Calculated properties

When a boron atom occupying a carbon lattice site in eitelite Na2MgC2O6 (1 in 8) is calculated with mBJ, the calculated widest gap in the density of states around E_F is 5.469 eV and the calculated electronic gap between occupied and empty levels is 1.577 eV.